Computed values

Calculations on FeCo2AlC (space group P4/mmm) with r²SCAN yield an average DOS within approximately ±0.2 eV of the Fermi level of 0.425 states/eV per atom, a spin polarisation in the vicinity of the Fermi level of -19.56 % and a maximum local spin moment of 2.110 Bohr magnetons. With r²SCAN, we obtain for Mg$_{2}$La$_{2}$Pd (space group I4/mmm) (under biaxial strain of +1.5% in the (001) plane) (remark: doubtful) an average DOS within approximately ±0.2 eV of the Fermi level of 0.740 states/eV per atom. Calculations on TaRhIr2 (space group P4/mmm) with LDA yield an average DOS within approximately ±0.2 eV of the Fermi level of 0.389 states/eV per atom and a mean magnitude of the group velocity on the Fermi surface of 6.242 10⁵ m/s. Calculations on Y2FeZnO6 (space group R-3) (on the lattice of La2FeZnO6) with PBEsol+SOC yield an average DOS within approximately ±0.2 eV of the Fermi level of 0.600 states/eV per atom, a maximum local spin moment of 1.738 Bohr magnetons and a maximum absolute site-resolved orbital moment m$_{orb}$ of 0.113 Bohr magnetons. Calculations on ScP (space group P6$_{3}$/mmc) with HSE06 yield an average DOS within approximately ±0.2 eV of the Fermi level of 0.081 states/eV per atom. Calculations on MoRhAl (space group I4mm) with r²SCAN yield an average DOS within approximately ±0.2 eV of the Fermi level of 0.575 states/eV per atom, a mean magnitude of the group velocity on the Fermi surface of 3.056 10⁵ m/s, an unscreened plasma energy averaged over polarisation directions of 3.639 eV, an in-plane Drude plasma frequency of 4.051 eV, a c-axis Drude plasma frequency of 2.627 eV and a ρ$_{0λ}$ averaged over transport directions of 15.87 10⁻¹⁶ Ω m². With HSE12s, we obtain for ZrIr$_{2}$Cu (space group P4/mmm) an average DOS within approximately ±0.2 eV of the Fermi level of 0.606 states/eV per atom, a mean magnitude of the group velocity on the Fermi surface of 4.192 10⁵ m/s, an arithmetic mean of the Voigt and Reuss shear moduli of 106.7 GPa, an E$_{Hill}$ of 277.8 GPa, a stiffness matrix element C11 of 340.0 GPa and a stiffness matrix element C12 of 165.3 GPa. With mBEEF, we obtain for WC-type NbN (-3% biaxial strain in (10-10), no Poisson relaxation) an average DOS within approximately ±0.2 eV of the Fermi level of 0.106 states/eV per atom, a total energy per atom referenced to zero strain of 56.82 meV/atom and an average in-plane stress (tensile positive) of -29.20 GPa. With HISS, we obtain for Ti2AgAl3 (space group Cmmm) an average DOS within approximately ±0.2 eV of the Fermi level of 0.251 states/eV per atom. Calculations on HfZr$_{3}$C$_{4}$ (space group Pm-3m) (at the lattice parameters of HfNb$_{3}$C$_{4}$) with rSCAN yield an average DOS within approximately ±0.2 eV of the Fermi level of 0.117 states/eV per atom. With OFR2, we obtain for BaPt$_{3}$Ge$_{2}$ (space group P6/mmm) (remark: doubtful) an average DOS within approximately ±0.2 eV of the Fermi level of 0.590 states/eV per atom. Calculations on HfTiSe2Te2 (space group Pm) (+1.5% biaxial strain in the (100) plane, other dimensions held) with HSE06+D3(BJ) yield an average DOS within approximately ±0.2 eV of the Fermi level of 0.158 states/eV per atom, a total energy per atom referenced to zero strain of 4.338 meV/atom and an average in-plane stress (tensile positive) of 1.751 GPa. With HSE06, we obtain for TaNi$_{2}$ (space group Fd-3m) an average DOS within approximately ±0.2 eV of the Fermi level of 1.230 states/eV per atom. With optB86b-vdW, we obtain for Ba2Cu3S5 (space group Cmmm) (+3% biaxial strain in the (001) plane) an average DOS within approximately ±0.2 eV of the Fermi level of 0.396 states/eV per atom. With PBEsol, we obtain for Ge$_{2}$Sn$_{5}$Si (space group Cmm2) (under biaxial strain of -1.5% in the (001) plane) an average DOS within approximately ±0.2 eV of the Fermi level of 0.117 states/eV per atom, a total energy per atom referenced to zero strain of 3.091 meV/atom and an average in-plane stress (tensile positive) of -1.051 GPa. With HSE06, we obtain for TaMo$_{2}$N$_{3}$ (space group R32) an average DOS within approximately ±0.2 eV of the Fermi level of 0.426 states/eV per atom. Calculations on BaAgIn$_{2}$Ge (space group Imm2) (at the lattice parameters of BaMgIn$_{2}$Ge) with PBEsol yield an average DOS within approximately ±0.2 eV of the Fermi level of 0.292 states/eV per atom, an unscreened plasma energy averaged over polarisation directions of 3.639 eV and a ρ$_{0λ}$ averaged over transport directions of 26.93 10⁻¹⁶ Ω m². With LDA, we obtain for Co$_{3}$In$_{2}$B$_{2}$ (space group Cmmm) an average DOS within approximately ±0.2 eV of the Fermi level of 0.693 states/eV per atom and a maximum local spin moment of 0.000 Bohr magnetons. Calculations on Ca$_{2}$Ag$_{3}$ (space group Immm) (at the lattice parameters of Ca$_{2}$Pd$_{3}$) with r²SCAN yield an average DOS within approximately ±0.2 eV of the Fermi level of 0.517 states/eV per atom, an unscreened plasma energy averaged over polarisation directions of 4.812 eV and a ρ$_{0λ}$ averaged over transport directions of 13.66 10⁻¹⁶ Ω m². With rSCAN, we obtain for Ti$_{6}$Ga$_{2}$As (space group P-62m) an average DOS within approximately ±0.2 eV of the Fermi level of 0.741 states/eV per atom. With PBEsol, we obtain for HfTaNbMo$_{3}$ (space group Cmm2) (at the lattice parameters of TiTaNbMo$_{3}$) an average DOS within approximately ±0.2 eV of the Fermi level of 0.841 states/eV per atom, an unscreened plasma energy averaged over polarisation directions of 7.548 eV and a ρ$_{0λ}$ averaged over transport directions of 6.231 10⁻¹⁶ Ω m². With HSE06, we obtain for Zr$_{3}$NbN$_{4}$ (space group Pm-3m) an average DOS within approximately ±0.2 eV of the Fermi level of 0.313 states/eV per atom. Calculations on Sr2In3Sn (space group Cm) with r2SCAN+SOC yield an average DOS within approximately ±0.2 eV of the Fermi level of 0.373 states/eV per atom. Calculations on Rh$_{3}$CuNi$_{4}$ (space group P4/mmm) (at the lattice parameters of Rh$_{3}$CuAl$_{4}$) with rev-vdW-DF2 yield an average DOS within approximately ±0.2 eV of the Fermi level of 1.833 states/eV per atom, a spin polarisation in the vicinity of the Fermi level of -8.04 % and a maximum local spin moment of 0.450 Bohr magnetons. With rev-vdW-DF2, we obtain for NbVTa$_{2}$ (space group Fm-3m) an average DOS within approximately ±0.2 eV of the Fermi level of 1.598 states/eV per atom and a mean magnitude of the group velocity on the Fermi surface of 4.526 10⁵ m/s. With PBEsol, we obtain for TaAl4 (space group R-3m) an average DOS within approximately ±0.2 eV of the Fermi level of 0.493 states/eV per atom, an unscreened plasma energy averaged over polarisation directions of 6.478 eV, an in-plane Drude plasma frequency of 7.351 eV, a c-axis Drude plasma frequency of 4.219 eV, a ρ$_{0λ}$ averaged over transport directions of 9.324 10⁻¹⁶ Ω m² and a bulk resistivity × MFP, basal plane of 7.566 10⁻¹⁶ Ω m². Calculations on ZrVGa (space group P4/nmm) with revTPSS yield an average DOS within approximately ±0.2 eV of the Fermi level of 0.923 states/eV per atom. With rev-vdW-DF2, we obtain for Y$_{2}$CuAl$_{3}$ (space group Cm) an average DOS within approximately ±0.2 eV of the Fermi level of 0.667 states/eV per atom. With BEEF-vdW, we obtain for HfSeTe (space group P3m1) (pressurized to 6 GPa) an average DOS within approximately ±0.2 eV of the Fermi level of 0.266 states/eV per atom. Calculations on Ge2SiC (space group P-4m2) (+0.75% uniaxial strain along [110]) with LDA yield an average DOS within approximately ±0.2 eV of the Fermi level of 0.064 states/eV per atom, a total energy per atom referenced to zero strain of 0.339 meV/atom and an axial stress under uniaxial loading (tensile positive) of 1.130 GPa. Calculations on Mo$_{2}$Ru$_{4}$AgAl (space group R-3m) with r2SCAN+SOC yield an average DOS within approximately ±0.2 eV of the Fermi level of 0.304 states/eV per atom. With BEEF-vdW, we obtain for SrNiAuGa (space group R3m) an average DOS within approximately ±0.2 eV of the Fermi level of 0.529 states/eV per atom and a mean magnitude of the group velocity on the Fermi surface of 6.062 10⁵ m/s.